Cd2Si2BiAs3 (space group C2) by r2SCAN meta-GGA => mean distance from the Si site to its 4 nearest neighbours 2.451 Å
SiCO2Cl (space group C2/m) by r2SCAN meta-GGA => mean distance from the Si site to its 4 nearest neighbours 2.153 Å
CaZnSi (space group C2/m) by r2SCAN meta-GGA => mean distance from the Si site to its 4 nearest neighbours 2.579 Å
Cd2Si2P3Sb (space group C2) by r2SCAN meta-GGA => mean distance from the Si site to its 4 nearest neighbours 2.340 Å